| Crystal | System | Theory | Remark | Result |
|---|---|---|---|---|
| (10-10) face of beta-Si3N4, initially unpassivated, after 3.0 N per square nanometer are each substituted with 3 F | 1.32 nm² cell | r²SCAN+rVV10 | a rebuilt layer, which a real surface needn't reach; from a provisional projection | avg. ICOHP (Si–N back bonds, intact), before modification, surface Si binding 1 added F -8.02 eV; ⟨ICOHP⟩ of intact Si–N backbonds, after modification, surface Si with 1 added F -8.46 eV |
| oxygen interstitial near the heterointerface of an amorphous Al2O3 film on amorphous InGa3Zn2O8 | 1.2 Å into the amorphous Al2O3 from interface 2, bonded to 1 Ga + 1 O + 1 Zn at charge +2, bonded to 2 Al + 1 Zn at charge -2, Fermi level at the VBM of amorphous InGa3Zn2O8, against O2 molecules | HSE | one site in one model; its depth differs with its charge; not checked against measurements | E^f (q = +2) -0.40 eV; E^f (q = +1) 0.09 eV |
| the gas-phase ligand exchange BBr3 + Si2H6 → BHBr2 + SiH3SiH2Br | - | transition-state theory with Eckart tunneling on r²SCAN-D4//ωB97X-D3(BJ) | not checked against measurements | common logarithm of the high-pressure limiting rate coefficient in cm³ molecule⁻¹ s⁻¹ at 100 °C -25.4; common logarithm of the high-pressure limiting rate coefficient in cm³ molecule⁻¹ s⁻¹ at 200 °C -23.0; common logarithm of the high-pressure limiting rate coefficient in cm³ molecule⁻¹ s⁻¹ at 300 °C -21.5; common logarithm of the high-pressure limiting rate coefficient in cm³ molecule⁻¹ s⁻¹ at 400 °C -20.4 |
| Y/F co-substituted polar orthorhombic HfO2, Y at 3.12% of the cation sublattice and F at 1.56% of the anion sublattice | stress-free, one quasi-random Hf31YO63F cell, uniform polarization reversal with oxygen crossing the cation planes, through Pbcm | GGA-PBEsol | not checked against measurements | energy barrier to polarisation reversal, ΔEb 167.1 meV per formula unit; ΔE between final and initial polarization states, E_final − E_initial, with dopants kept on their original sites -0.1 meV per formula unit; spontaneous polarisation along c, taken as half the switched charge 66.8 μC/cm² |
| gaseous nitrogen trifluoride (NF3) | F atom (bonded to N; one of 3 alike), isolated molecule | RPBE ΔSCF on r²SCAN+rVV10 geometries | - | F 1s BE (vs. E_vac, one-point calibration to experiment) 694.59 eV; ΔBE(F 1s) vs. F bonded to H in HF(g) 0.28 eV |
| gaseous triethylborane (BEt3) | C atom (bonded to 3 H and C; one of 3 alike), isolated molecule | PBEsol ΔSCF on r²SCAN+rVV10 geometries | - | C 1s BE (vs. E_vac, one-point calibration to experiment) 290.35 eV; C 1s binding energy shift relative to C bonded to 4 H in gas-phase CH4 -0.49 eV |
| P21/c monoclinic phase of ZrO2 with Ti dopants occupying 12.5% of cation sites | clamped to the polar phase's (001) plane at -2% biaxial strain, in its own lowest orientation, one quasi-random Zr28Ti4O64 cell | r²SCAN+rVV10 | - | average effective coordination number of Ti 6.0; average bond length of Ti 2.005 angstrom; average effective coordination number of Zr 6.7; average bond length of Zr 2.121 angstrom; average effective coordination number of O 3.3; average bond length of O 2.104 angstrom |
| the gas-phase ion-pair formation e⁻ + Hf(SH)4 → Hf(SH)3⁺ + SH⁻ + e⁻ | - | B2GP-PLYP-D3(BJ)//ωB97X-D3(BJ) | not checked against measurements | thermochemical threshold at 0 K 8.93 eV |